crystal	symmetry	method	elastic tensor component C33 [GPa]	elastic tensor component C44 [GPa]	Poisson's ratio (Voigt–Reuss–Hill average)	aggregate compressional wave velocity V_P [km s⁻¹]	speed of sound (shear waves, polycrystal) [km s⁻¹]	Debye temperature from elastic constants [K]
ScTaAg8	P4/m	DFT-HSE06	132.9	69.27	0.331	3.983	2.003	257.1